Simulation summary

1. tetragonal Sc-Ru-In compound Sc2RuIn [#123], at p = 3 GPa: PET-OMAD-S (machine-learned potential) (remark: without LO-TO splitting) top zone-centre optical mode 304 cm⁻¹
2. Ta4NbMoC3 [P3m1]: MACE-MPA-0 (machine-learned potential) volume 13.6 Å³ per atom
3. tetragonal platinum aluminum germanide Pt5AlGe [#123]: PBEsol C33 307.5 GPa, C44 102.4 GPa, ν (Hill average) 0.327, longitudinal sound speed in the polycrystalline material 4.562 km s⁻¹, transverse acoustic velocity vT in polycrystalline form 2.312 km s⁻¹, Debye temperature from elastic wave velocities 310.4 K
4. rhombohedral Ta-Nb-Au compound Ta2NbAu6 [#166]: PBEsol formation energy -0.15 eV per atom
5. MgHfPt2 [Fm-3m]: HSE06 density of electronic states g(E) within roughly 0.2 eV on either side of the Fermi level 0.359 states/eV per atom, average Fermi velocity 10.01 10⁵ m/s
6. rhombohedral potassium calcium lead bromide K2CaPbBr6 [#146]: r2SCAN directionally averaged hole effective mass (harmonic mean) 2.924 mₑ
7. orthorhombic Al2Ga4Sb5As [#21]: PBEsol volume 22.1 Å³ per atom
8. orthorhombic cesium calcium sulfide Cs2CaS2 [#72]: LDA calculated direct band gap 2.617 eV
9. CaSn2S3 [I4/mmm]: r2SCAN directionally averaged hole effective mass (harmonic mean) 0.088 mₑ, median optical excitation energy 2.374 eV
10. Sr6AuN [C2/m]: MS-B86bl density of electronic states g(E) within roughly 0.2 eV on either side of the Fermi level 0.720 states/eV per atom
11. tetragonal rubidium sodium magnesium antimonide RbNaMg2Sb2 [#99]: r2SCAN direction-averaged lattice contribution to the thermal conductivity at 300 K 1.512 W/m-K, κph(300 K) perpendicular to the c axis 2.055 W/m-K, κL,c(300 K) 0.427 W/m-K, average lattice thermal conductivity of the isotopically pure crystal at 300 K 1.534 W/m-K
12. trigonal zirconium tungsten aluminum carbide Zr3W2AlC2 [#156]: SevenNet-0 (machine-learned potential) (remark: without LO-TO splitting) top zone-centre optical mode 657 cm⁻¹
13. orthorhombic Lu2LiO3H [#71]: PBEsol density ρ 10.03 g/cm^3, average nearest-neighbor distance 1.943 Å, a 3.258 Å, cell length b 3.499 Å, lattice constant c 11.79 Å, mean Lu-site bond distance (CN = 9) 2.364 Å
14. Zr2PbGeS6Se2 [Cm], +1% biaxial strain in the (100) plane: PET-MAD-S 1.6+D3(BJ) (machine-learned potential) lowest optical phonon frequency at Γ (imaginary shown as negative) 30.34 cm⁻¹
15. monoclinic RhNaK2I4Br2 [#12]: DD-r2SCANH calculated electronic band gap 3.26 eV
16. 4H-tin disulfide [#186], (0001)-plane biaxial strain: +1.5%: r2SCAN+D3(BJ) a 3.713 Å, lattice constant c 11.76 Å, density ρ 4.322 g/cm^3, average nearest-neighbor distance 2.584 Å, shortest S–X distance (X in the first shell) 2.584 Å, longest S bond length in the first coordination shell 2.584 Å [measured: unstrained SnS2 (P-3m1): density 4.49 g/cm³; unstrained SnS2 (berndtite-4H, P63mc): a = 3.65, c = 11.8 Å]
17. orthorhombic Al4NP3 [#38]: LDA volume 17.2 Å³ per atom
18. triclinic Al2Ag2Se2TeS [#1]: r2SCAN a 5.926 Å, cell length b 6.150 Å, lattice constant c 6.883 Å, density ρ 4.862 g/cm^3, average nearest-neighbor distance 2.421 Å, shortest S–X distance (X in the first shell) 2.276 Å
19. Ti [P6/mmm], +2.4% uniaxial strain along [1-100]: LDA (remark: without LO-TO splitting) top zone-centre optical mode 223 cm⁻¹
20. trigonal lanthanum copper indium oxide LaCu2InO4 [#164], (0001)-plane biaxial strain: -3%: HISS+SOC calculated electronic band gap 2.69 eV
21. LaPtIn3 [I4mm], +2% biaxial strain in the (001) plane: r2SCAN+D3(BJ)-ATM+SOC calculated electronic band gap 0.00 eV
22. rhombohedral ordered Sc0.5Al0.5N [#166], at p = 7.5 GPa: PET-OMAD-S (machine-learned potential) lowest optical phonon frequency at Γ (imaginary shown as negative) 233.2 cm⁻¹, direction-averaged lattice contribution to the thermal conductivity at 300 K 30.26 W/m-K, κph(300 K) perpendicular to the c axis 31.13 W/m-K, κL,c(300 K) 28.53 W/m-K, average lattice thermal conductivity of the isotopically pure crystal at 300 K 30.27 W/m-K
23. monoclinic Ca-La-Co-Ni compound CaLa2CoNi [#6]: OFR2 volume 25.4 Å³ per atom
24. tetragonal BiAgFr2Br5Cl [#107]: PBEsol (remark: doubtful) directionally averaged hole effective mass (harmonic mean) 0.355 mₑ